r²SCAN+rVV10 predicts that (Y, V) co-doped monoclinic HfO₂ (P21/c) with 3.12% Y and 3.12% V on the cation sites (fully relaxed Hf₃₀YVO₆₄ supercell, one special quasi-random structure) (remark: not checked against measurements) has a mean optical permittivity of 4.73.
rev-vdW-DF2 predicts that Ir(acac)3(ads) on Ir(211) at a precoverage of 5.5 H nm⁻² (1.82 nm² cell, acac: acetylacetonate) has a shortest bond from adsorbate C to surface Ir of 2.15 Å, a shortest bond from adsorbate O to surface Ir of 2.08 Å, a longest C-C bond length within the adsorbate of 1.50 Å, a longest Ir-O bond length within the adsorbate of 2.04 Å and a longest C-O bond length within the adsorbate of 1.41 Å.
r²SCAN predicts that zirconium at the yttrium position (Zr_Y) in bixbyite yttrium oxide (Y sublattice position coordinated by 6 O atoms, mean separation 2.28 Å, total spin magnetization 0 μB (charge state +1), 1 μB (charge state 0), metastable state of the +1 defect) (remark: from an extrapolated curve; such values missed their lab check) has a relaxation energy (charge 0, from the geometry of charge +1) of 1.06 eV and a Huang Rhys factor (charge 0, from the geometry of charge +1) of 26.
HSE06 predicts that a complex of gallium at the indium position and interstitial fluorine (Ga_In–Fᵢ) in cubic indium oxide (charge 0, spin 1/2, on the In site with 6 O at a mean 2.18 Å, about C1 symmetry, nucleus: In with 6 O at 2.13 to 2.24 Å, 4.47 Å from the atom with the most spin) (remark: the isotropic part lacks core polarization) has an isotropic ¹¹⁵In hyperfine coupling a of -25.3 MHz and an axial ¹¹⁵In hyperfine coupling b (A∥ = a + 2b) of 2.39 MHz.
rev-vdW-DF2 predicts that monolayer GaSe on a polar monolayer of α-In2Se3-type Al2Se3 (1×1 on 1×1 cells, the polar layer strained to fit, the polar layer's dipole away from GaSe, which lies on its sixfold side) (remark: not checked against measurements) has an electrostatic potential step (vacuum above minus below) of -1.719 V.
HSE06 predicts that a complex of nitrogen at a substitutional site and selenium at a substitutional site (N_Si–Se_Si) in diamond cubic silicon (Fd-3m) (charge 0, spin 1/2, about C3v symmetry, nucleus: Si with 4 Si at 2.35 to 2.37 Å, 3.75 Å from the atom with the most spin, mean of 6 alike) (remark: the cell is far too small for this state; sensitive to the k-mesh; the isotropic part lacks core polarization) has a principal ²⁹Si hyperfine value (smallest in size) of -12.6 MHz, a principal ²⁹Si hyperfine value (middle in size) of -13.4 MHz and a principal ²⁹Si hyperfine value (largest in size) of -14.8 MHz.
LC-ωPBE-D3(BJ)/SMD//B3LYP-D4 predicts that H₂O₂-driven Ge–Si bond oxidation involving H₃O⁺ in aqueous medium for a cluster mimicking SiGe (Ge(SiH₃)(OH)₂-SiH₃) (3 extra explicit H2O, preassociated etchant at 1 mol/L, multistep oxidation) (remark: this method missed its lab check) has a Gibbs energy of the third transition state relative to the separated reactants (2 Ge-O bonds form, O-O breaks and 2 H transfers, 25 °C) of 97.4 kJ/mol.
optB88-vdW//rev-vdW-DF2 predicts that the reaction cyclo[C(CHCH2)CH(O)CHCHCH]* → cyclo[C(CHCH)CH(O)CHCHCH]* + H* on Rh(100) (remark: not checked against measurements) has a reaction energy (each species adsorbed separately) of 0.08 eV.